DFT results

DFT (r2SCAN) predicts that Sr4ZnBeIr2O12 (space group P-1) has a maximum local magnetic moment of 1.07 μB and a magnetization of 0.00 T.
DFT (r2SCAN) predicts that Na2LiPb (space group P4/nmm) has an E_f of -0.26 eV/atom.
DFT (r2SCAN) predicts that Pb2VO4 (space group I4/mmm) has a calculated energy band gap of 0.42 eV.
DFT (r2SCAN) predicts that BeAl2TiO6 (space group P21) has a magnetization M of 0.00 μ_B/atom.
DFT (r2SCAN) predicts that Ti3CuP2 (space group Pmc21) has a calculated energy band gap of 0.00 eV.
DFT (r2SCAN) predicts that Li8Sb2O9 (space group P-1) has a mean atomic volume of 9.4 Å3/atom.
DFT (r2SCAN) predicts that YMnFe2Co2 (space group Imm2) has a magnetization M of 1.94 μ_B/atom.
r2SCAN+U gives NiMn2F6 (space group C2/m) a maximum local magnetic moment of 4.26 μB, a magnetization of 0.00 T and a ferromagnetic stabilization energy relative to the lowest competing magnetic order of -16 meV per magnetic atom.
DFT (r2SCAN) predicts that orthorhombic LaFeO3 has a density ρ of 6.64 g/cm³, an E_compound − E_competing phases of -70 meV atom⁻¹ and a cohesive energy (E_coh) of 6.21 eV/atom. In experiments on LaFeO3 (Pnma), the density is 6.631 g/cm³ (perovskite, from unit-cell volume).
r2SCAN+U predicts that Pr2Mn2O7 (space group Fd-3m) (remark: 4f moments left out) has a maximum local magnetic moment of 2.80 μB, a magnetization of 0.52 T and a ferromagnetic stabilization energy relative to the lowest competing magnetic order of 9 meV per magnetic atom.
rev-vdW-DF2 predicts that ErCuS2 (space group P3m1) (remark: 4f moments left out) has a magnetization M of 0.00 μ_B/atom.
HSEsol gives Mg2GeSiAs4 (space group I-4) an E_f of -0.37 eV/atom.